Calculated properties

DD-PBE0 on HSE06 geometries run on alpha-quartz SiO2 (space group P3221), Tc on Si's site, charge +2, spin 1/2, about C2 symmetry, nucleus: O with 2 Si at 1.58 to 1.63 Å, 4.1 Å from the atom with the most spin, mean of 2 alike finished: ¹⁷O isotropic hyperfine coupling constant = -0.85 MHz, anisotropic ¹⁷O hyperfine coupling constant b (A∥ = a + 2b) = -0.75 MHz, ¹⁷O quadrupolar coupling constant CQ = -5.64 MHz, net unpaired spin inside the atomic Voronoi polyhedron = 0.003 electrons